Simulation summary

* Be4RuGe (space group F-43m): r2SCAN bulk modulus 172 GPa
* Cd3Mg2S3Se2 (space group #44): r2SCAN CBM effective mass 0.19 m₀
* Ru4CoAl3 (space group P4/mmm): PBEsol (remark: not the ground state) mass per unit volume 8.805 g cm⁻³, mean nearest-neighbour distance 2.546 Å, length of lattice vector a 4.157 Å, c 5.938 Å, Co-site bond length averaged over the 8 nearest neighbours 2.537 Å
* Sn3PbMg4Ba2 (space group #115), lattice parameters set to Ba2Mg4GaSn3 values: PBEsol density of states N(E) averaged over approximately EF ± 0.2 eV 0.180 states/eV per atom
* Zn2Hg2SnSe5 (space group #160): HSE06 calculated smallest direct gap 0.562 eV
* ZnTi5Ge2 (space group #139): PBEsol density of states N(E) averaged over approximately EF ± 0.2 eV 0.984 states/eV per atom
* Sm2O2Se (space group #164): HSE06 total magnetic moment per atom 2.00 μB/atom
* CuIn5 (space group P4/mmm), -4.5% biaxial strain in the (100) plane: PBEsol V/N 22.0 A^3/atom